Calculated properties

the aqueous cleavage of the Ga-N bond of Ga(OH)2(H2O)-NHGa(OH)2(H2O) (a cluster model of GaN) by oxalic acid, 3 further explicit waters, etchant at 1 mol/L, a path on which the metal first binds the new group by LC-ωPBE-D3(BJ)/SMD//B3LYP-D4 (remark: this method missed its lab check; includes the metal's uptake of water; the metal may hold too few waters; forms with a further bridge, which can be much lower, were left out) → relative Gibbs energy of the pre-reactive complex (25 °C, separated reactants as zero) -24.2 kJ mol⁻¹, ΔG at 25 °C from the separated reactants to the first transition state (Ga–O bond formation with hydrogen transfer) -5.8 kJ mol⁻¹, Gibbs free energy of the first intermediate (bond intact, new non-water ligand on the metal) relative to the separated reactants at 25 °C -27.6 kJ mol⁻¹, ΔG_TS2 relative to the free reactants (Ga-O bond forming, T = 25 °C) -27.3 kJ mol⁻¹, G_rel of intermediate 2 after coordination of a new non-water ligand to the metal and before bond cleavage (25 °C, reference: separated reactants) -74.5 kJ mol⁻¹
Ge–Ge bond rupture on HF2⁻ attack in aqueous medium (germanium represented by the cluster Ge(GeH3)(OH)2–GeH3), 1 explicit waters beyond the reactants, c(etchant) = 1 mol/L, associative by PBE0-D3(BJ)/SMD//B3LYP-D4 (remark: this method missed its lab check; with so few waters the separated reactants lie too high, so the etchant seems too reactive) → relative Gibbs energy of the pre-reactive complex (25 °C, separated reactants as zero) 15.5 kJ mol⁻¹, activation free energy from the separated reactants to the first transition state (Ge–F bond formation) at 25 °C 60.0 kJ mol⁻¹, Gibbs free energy of the first intermediate (adduct) relative to the separated reactants at 25 °C 41.6 kJ mol⁻¹, relative Gibbs energy of TS2 (Ge-Ge cleavage, 25 °C, separated reactants = 0) 112.9 kJ mol⁻¹, free energy of intermediate 2, with the bond cleaved and a new group on the centre, relative to the isolated reactants at 25 °C 110.8 kJ mol⁻¹, relative free energy of TS3 (2 H transfers, 25 °C, isolated reactants = 0) 112.3 kJ mol⁻¹